Calculated properties

Compound, Symmetry, Case, Functional, Remark, Result, expt.
NaPCO, "R3m, no. 160", -, vdW-DF-C09, -, directional harmonic mean hole mass ⟨1/mh*⟩⁻¹ 1.213 m_e, -
TiTaC2, "P4/mmm, no. 123", -, DFT-PBEsol, -, electrical resistivity at 300 K 13.6 μΩ-cm, -
HfPd2In, "Fm-3m, no. 225", -, DFT-PBEsol, -, ΔEf -0.72 eV atom⁻¹, -
B2 AuLu, Pm-3m, -, DFT-PBEsol, -, D(E) averaged from about 0.2 eV below to about 0.2 eV above EF 0.478 states/eV per atom; Fermi velocity averaged over the Fermi surface 7.273 10⁵ m/s; isotropic shear modulus μ (Hill approximation) 40.73 GPa; Young's modulus (Voigt–Reuss–Hill average) 108.5 GPa; elastic constant C11 150.3 GPa; elastic constant C12 86.15 GPa, -
Ti2InC, P63/mmc, +2% biaxial strain in the (0001) plane, DFT-PBEsol, -, D(E) averaged from about 0.2 eV below to about 0.2 eV above EF 0.311 states/eV per atom; elastic strain energy 12.24 meV per atom; ⟨σ∥⟩ (tension positive) 6.460 GPa, -
Nb4FeRu3Sb4, "P-43m, no. 215", -, DFT-PBEsol, -, cell volume per atom 18.6 Å3/atom, -
zinc blende ZnSe, "F-43m, no. 216", [001] axis strained uniaxially by -2%, HSE06@PBE, -, calculated lowest direct band-gap energy E_dir 2.324 eV, "unstrained ZnSe (zincblende, F-43m): band gap 2.7 eV (298 K)"
NaAsCO, "R3m, no. 160", -, DFT-PBEsol, without LO-TO splitting, highest optical phonon frequency at Γ 1874 cm^-1, -